Calculated properties

1. CdGaGeInN4 (space group No. 7): DFT-r2SCAN density 6.67 g/cm³, cohesive energy 3.86 eV/atom
2. N2RhZr4 (space group No. 139): DFT-r2SCAN density 7.68 g/cm³, cohesive energy 6.73 eV/atom, states at Fermi level 0.56 per eV per atom
3. BeAlB (space group F-43m): r2SCAN+rVV10 density 2.57 g/cm³, energy above competing phases -31 meV/atom, cohesive energy 4.73 eV/atom, states at Fermi level 0.02 per eV per atom
4. LiAlSi (space group F-43m): DFT-r2SCAN density 1.97 g/cm³, energy above competing phases 152 meV/atom, cohesive energy 3.38 eV/atom
5. MgTe (space group No. 194): r2SCAN+rVV10 density 4.85 g/cm³, energy above competing phases 33 meV/atom, cohesive energy 3.14 eV/atom; vs measured: MgTe (hexagonal, P63mc): density = 3.86 g/cm³; MgTe (phase not stated): cohesive energy = 132 kcal/mol (four-coordinate structure)
6. N7Sc6Zr (space group No. 148): DFT-r2SCAN density 4.75 g/cm³, energy above competing phases -3 meV/atom, cohesive energy 6.71 eV/atom, states at Fermi level 0.11 per eV per atom
7. AsCs2O6SbSr2 (space group No. 4): DFT-r2SCAN density 4.37 g/cm³, energy above competing phases 45 meV/atom, cohesive energy 4.40 eV/atom
8. Nb2Re3Ta2 (space group No. 139): DFT-PBEsol density 16.23 g/cm³, energy above competing phases 21 meV/atom, states at Fermi level 0.29 per eV per atom
9. Hf4Se8Zn (space group No. 216): r2SCAN+rVV10 density 7.54 g/cm³, energy above competing phases 34 meV/atom, cohesive energy 5.25 eV/atom, states at Fermi level 0.42 per eV per atom
10. In2S4Sc (space group No. 74): r2SCAN+rVV10 density 4.15 g/cm³, energy above competing phases 83 meV/atom, cohesive energy 4.30 eV/atom, states at Fermi level 0.39 per eV per atom
11. BaP2Pd2 (space group No. 139): DFT-r2SCAN density 7.21 g/cm³, energy above competing phases 81 meV/atom, cohesive energy 4.22 eV/atom, states at Fermi level 0.38 per eV per atom
12. SrMg(TeO3)2 (space group Pnma): DFT-r2SCAN density 4.64 g/cm³, energy above competing phases 39 meV/atom, cohesive energy 4.49 eV/atom
13. Co2GaGe (space group No. 225): DFT-r2SCAN density 9.17 g/cm³, energy above competing phases 87 meV/atom, cohesive energy 4.08 eV/atom, states at Fermi level 0.31 per eV per atom
14. Au3Cu3Ta2Te8 (space group No. 160): DFT-r2SCAN density 7.83 g/cm³, energy above competing phases 6 meV/atom, cohesive energy 3.79 eV/atom
15. Rb3PtIn (space group P-6m2): DFT-r2SCAN density 3.55 g/cm³, cohesive energy 2.27 eV/atom, states at Fermi level 0.618 per eV per atom
16. As6K3P (space group No. 76): r2SCAN+rVV10 density 3.25 g/cm³, energy above competing phases 24 meV/atom, cohesive energy 2.90 eV/atom